Simulation summary

When MoCl5 adsorbed on a full inhibitor layer of acetylacetone (enol) (bound by Hacac → C5H7O2* + ½ H2; 3.4 per nm²), less one molecule per cell, on clean TiN(100) (1.78 nm² supercell) is calculated with r²SCAN+rVV10, the closest approach of the molecule's Cl to any surface Ti atom is 2.45 Å, the z-position of the precursor Mo relative to the top heavy atom of the undisturbed layer is -0.3 Å and the Q_Bader(adsorbate) is -1.52 e.